GaS (space group P-6m2) by r2SCAN+rVV10 → highest lattice vibrational frequency 377 cm-1, mean phonon frequency 222 cm-1, ΘD from the first moment of the phonon DOS 426 K, width of the largest phonon bandgap 65 cm-1, vibrational zero-point energy 41.3 meV per atom, specific isochoric heat capacity cv at T = 298 K 0.438 kJ/(kg K); vs experimental value: GaS (hexagonal, P63/mmc): Debye temperature = 215 K